Simulation summary

According to r²SCAN-D4//ωB97X-D3(BJ), the gas-phase reaction e + CuCl → Cu⁺ + Cl + 2e (remark: not checked against measurements) has a thermochemical onset at 0 K of 12.04 eV.

At the B2GP-PLYP-D3(BJ)//ωB97X-D3(BJ) level, the gas-phase dissociative ionization e⁻ + CrCp2 → CrCp + Cp⁺ + 2 e⁻ (remark: not checked against measurements) shows a thermochemical onset at 0 K of 12.14 eV.

At the PBE0-D3(BJ)//ωB97X-D3(BJ) level, the gas-phase dissociative ionization e⁻ + OsO3F2 → OsO3F⁺ + F + 2 e⁻ (remark: not checked against measurements) shows a thermochemical onset at 0 K of 12.53 eV.

At the B2GP-PLYP-D3(BJ)//ωB97X-D3(BJ) level, the reaction TiF2(OH)(g) + e⁻ → TiF2⁻(g) + OH(g) (remark: not checked against measurements) shows a thermochemical onset at 0 K of 4.19 eV.

At the B2GP-PLYP-D3(BJ)//ωB97X-D3(BJ) level, dissociative ionization of gaseous TiO(OH) into Ti(OH) + O⁺ + 2 e⁻ by electron impact (remark: not checked against measurements; a ground state's spin is unsure) shows a thermochemical onset at 0 K of 20.71 eV.

At the CCSD(T)//ωB97X-D3(BJ) level, the electron-impact fragmentation of GeF3Br gas into the cation GeF3⁺ and the atomic anion Br⁻ (remark: not checked against measurements) shows a thermochemical onset at 0 K of 10.23 eV.

At the B2GP-PLYP-D3(BJ)//ωB97X-D3(BJ) level, the gas-phase dissociative electron attachment e⁻ + tBu-dad → (CH3)3CNCHCNC(CH3)3⁻ + H (parent molecule: 1,4-di-tert-butyl-1,4-diazabutadiene) (remark: not checked against measurements) shows a thermochemical onset at 0 K of 2.91 eV.

At the r²SCAN-D4//ωB97X-D3(BJ) level, electron-impact cracking of MoO2ClBr gas to MoO2Cl⁺ + Br + 2e⁻ (remark: not checked against measurements) shows a thermochemical onset at 0 K of 13.01 eV.